1. ordered Ba₀.₅Ca₀.₅ZrO₃ [P4/mmm]: PBE ρ 5.155 g cm⁻³, average distance from each atom to its closest neighbor 2.264 Å, lattice parameter a 5.924 Å, c 4.183 Å, average of the 12 shortest interatomic distances from the Ba site 2.978 Å
2. In₂Au₃Pd₃ [R-3m]: PBE ρ 13.30 g cm⁻³, average distance from each atom to its closest neighbor 2.784 Å, lattice parameter a 4.621 Å, c 23.09 Å, average of the 10 shortest interatomic distances from the In site 2.917 Å